DFT results

DFT (PBEsol) predicts that the band of the antisymmetric N-H stretch of weakly hydrogen-bonded NH2 bonded to Si (7 modes per cell) at the reacting site before the step N-H* + HfCl4 → N-HfCl3* + HCl on (101) facet of SiO2 (α-cristobalite) terminated by NH2 at an areal density of 4.9 nm⁻² (computational cell 1.6 nm² in area) (remark: one of several forms of this termination) has a ⟨d⟩ of the stretching bonds of 1.022 Å.

r2SCAN+rVV10 gives the band of the symmetric Ru-F stretch of F bonded to three Ru (one mode per cell) at the reacting site after the step MoF6 → MoF5* + F* on bare (0001)-oriented Ru (computational cell 1.0 nm² in area) (remark: the product may have lower forms) a ⟨d⟩ of the stretching bonds of 2.245 Å and a Cartesian force constant of the bonded pair projected onto the bond axis of 2.2 eV/Å².

rev-vdW-DF2 gives the band of the Ge-H stretch of GeH bonded to three Si (one mode per cell) at the reacting site after the step H* + H* → H2(g) (with one atom from each of two neighbouring top atoms that aren't dimerised (SiH-H and GeH-H); each site atom also has an outer H) on H-covered Si(001)-2×1 (2.4 nm² cell) (remark: the product may have lower forms) a ⟨d⟩ of the stretching bonds of 1.553 Å.

DFT (PBEsol) predicts that the band of the Si-N stretch of N bonded to three Al and Si (mixed with the skeletal bend at Al bonded to four N; one mode per cell) at the reacting site after the step SiMe3(NMe2) → SiMe3* + NMe2* on bare AlN(10-10) (computational cell 0.9 nm² in area) (remark: the product may have lower forms) has a ⟨d⟩ of the stretching bonds of 1.788 Å.

rev-vdW-DF2 gives the band of the O-H stretch of OH bonded to three Zn (3 modes per cell) at the reacting site before the step O-H* + MoO2Cl2 → O-MoO2Cl* + HCl on hydroxylated wurtzite ZnO(0001) (5.6 bridging OH/nm²) (computational cell 1.1 nm² in area) (remark: the slab has an unscreened polarization field) a ⟨d⟩ of the stretching bonds of 0.972 Å.

rev-vdW-DF2 predicts that the band of the antisymmetric N-H stretch of weakly hydrogen-bonded NH2 bonded to Si (2 modes per cell) at the reacting site before the step N-H* + SiMe2(NMe2)2 → N-SiMe(NMe2)2* + CH4 on β-Si3N4(0001) with surface densities of 6.0 nm⁻² for NH2 and 6.0 nm⁻² for NH (computational cell 1.5 nm² in area) has a ⟨d⟩ of the stretching bonds of 1.021 Å.

DFT (PBEsol) gives the band of the O-H stretch of hydrogen-bonded OH bonded to two Hf (3 modes per cell) on (-111) facet of monoclinic HfO2 hydroxylated to 2.3 terminal and 2.3 bridging OH sites per nm² (computational cell 1.3 nm² in area) a ⟨d⟩ of the stretching bonds of 1.030 Å.

DFT (PBEsol) predicts that the band of the O-H stretch of OH bonded to three Mg (6 modes per cell) at the reacting site before the step O-H* + HfCl4 → O-HfCl3* + HCl on hydroxylated MgO(111), with 13.1 bridging OH per nm² (0.9 nm² cell) has a ⟨d⟩ of the stretching bonds of 0.963 Å.

r2SCAN+rVV10 gives the band of the symmetric Si-C stretch of CH3 bonded to Si (mixed with the motion of the slab's own bonds; rock of CH3 bonded to Si; one mode per cell) at the reacting site after the step O-H* + SiMe3(NMe2) → O-SiMe3* + HNMe2 on Al2O3 (amorphous, surface OH: 7.2 nm⁻²) (computational cell 1.1 nm² in area) (remark: one small patch, and a learned potential made the glass; the product may have lower forms) a ⟨d⟩ of the stretching bonds of 1.873 Å, a Cartesian force constant of the bonded pair projected onto the bond axis of 14.4 eV/Å² and a fraction of the band's vibrational character from the assigned motion of 40 %.

r2SCAN+rVV10 predicts that the band of the Ge-Si stretch of Si bonded to three C and Ge (mixed with the motion of the slab's own bonds; one mode per cell) at the reacting site after the step Ge-H* + SiMe3(NMe2) → Ge-SiMe3* + HNMe2 on H–Ge(100)(2×1) with one Ge–H bond per dimer atom (computational cell 1.3 nm² in area) (remark: the product may have lower forms) has a ⟨d⟩ of the stretching bonds of 2.398 Å, a Cartesian force constant of the bonded pair projected onto the bond axis of 7.9 eV/Å² and a fraction of the band's vibrational character from the assigned motion of 65 %.